DFT results

* SbSe5SnSr2 in Cmc21, orthorhombic: r2SCAN+rVV10 states at the Fermi level 0.17 per eV per atom
* Ca3MgZn3 in C2/m, monoclinic: r2SCAN plasma frequency 3.99 eV, rms Fermi velocity 4.79 ×10⁵ m/s, resistivity times mean free path 16.4 ×10⁻¹⁶ Ω m², lowest plasma frequency 3.33 eV, highest plasma frequency 4.67 eV, resistivity times mean free path along best axis 13.1 ×10⁻¹⁶ Ω m²
* Cs3MnO3 in P-1, triclinic: HSE06 calculated least direct gap 3.21 eV
* Cu2RuY8 in C2/m, monoclinic: r2SCAN shear modulus 23.6 GPa, Young's modulus 62.2 GPa, Poisson ratio 0.32, density 5.50 g/cm³, hydrostatic bulk modulus 57.1 GPa, universal anisotropy index 0.75
* F2Fe2Li3O8P2 in P-1, triclinic: HSE06 sizes of the largest moments within atomic spheres (Fe) 4.08 μB
* Ni3Pt4Ti2 in C2/m, monoclinic: r2SCAN field gradient Vzz (Ti) -1.94 ×10²¹ V/m², field gradient's asymmetry (Ti) 0.80, quadrupole coupling size (Ti) 11.6 MHz, highest NQR line (Ti) 2.31 MHz
* Cu3Pd12Ti in P4/mmm, tetragonal: r2SCAN unscreened plasma energy of free electrons 4.09 eV, least unscreened plasma energy over polarisations 3.36 eV, lowest plasmon 8.02 eV, plasmonic quality −ε1/ε2 at 633 nm 0.61, sunlight absorbed by an opaque piece 30 %, daylight through a 10 nm film 22 %
* Nb2RhV3 in P63/mmc, hexagonal: r2SCAN formation energy -0.25 eV/atom